compound	case	method	remark	thermodynamic transition level ε(+1/0) relative to the valence band maximum of amorphous InGaZn4O7 [eV]
oxygen vacancy near the a-Al2O3/a-InGaZn4O7 interface	a-Al2O3 side, 4.1 Å from interface 1, site with 3 Al nearest neighbors	r2SCAN meta-GGA	one site in one model; one charge is only metastable; not converged with the cell's size; the same calculation in HSE06 missed its lab check	2.13